At the DFT-r2SCAN level, lacunar spinel V₄AlS₈ (F-43m) shows a total magnetic moment per atom of 0.38 μ_B/atom.